First-principles data

the gas-phase dissociative ionization e⁻ + PtOCl → PtCl⁺ + O + 2 e⁻ | CCSD(T)//ωB97X-D3(BJ) (remark: not checked against measurements; some of this molecule's thresholds have a large triples correction; a ground state's spin is unsure) | thermochemical reaction threshold ΔE(0 K) 13.63 eV
the gas-phase dissociative ionization e⁻ + PhEt → C8H9⁺ (SMILES C[CH]c1ccccc1) + H + 2 e⁻, parent molecule: ethylbenzene | ωB97M-V//ωB97X-D3(BJ) | thermochemical reaction threshold ΔE(0 K) 10.43 eV
gas-phase ion-pair formation e⁻ + SnCl4(thf) → SnCl4⁻ + THF⁺ + e⁻, thf: tetrahydrofuran | r2SCAN-D4//ωB97X-D3(BJ) (remark: not checked against measurements) | thermochemical reaction threshold ΔE(0 K) 6.89 eV
gas-phase electron-impact dissociative ionization e + FeOBr2 → FeOBr⁺ + Br + 2e | ωB97M-V//ωB97X-D3(BJ) (remark: not checked against measurements) | thermochemical reaction threshold ΔE(0 K) 11.82 eV
gas-phase dissociative ionization e⁻ + Nb(O)Me2 → NbMe2⁺ + O + 2 e⁻ | B2GP-PLYP-D3(BJ)//ωB97X-D3(BJ) (remark: not checked against measurements) | thermochemical reaction threshold ΔE(0 K) 14.55 eV
gas-phase ion-pair formation e⁻ + AcOtBu → OtBu⁻ + CH3CO⁺ + e⁻, parent molecule: tert-butyl acetate | r2SCAN-D4//ωB97X-D3(BJ) (remark: not checked against measurements) | thermochemical reaction threshold ΔE(0 K) 9.34 eV
gas-phase dissociative ionization e⁻ + SiF4(NHMe2) → SiF3(NHMe2) + F⁺ + 2 e⁻ | B2GP-PLYP-D3(BJ)//ωB97X-D3(BJ) (remark: not checked against measurements) | thermochemical reaction threshold ΔE(0 K) 24.14 eV
gas-phase dissociative ionization e⁻ + Hf(NMe2)2(OMe) → Hf(NMe2)(OMe) + NMe2⁺ + 2 e⁻ | PBE0-D3(BJ)//ωB97X-D3(BJ) (remark: not checked against measurements; a ground state's spin is unsure; the ion is taken intact, though it has a lower isomer) | thermochemical reaction threshold ΔE(0 K) 12.44 eV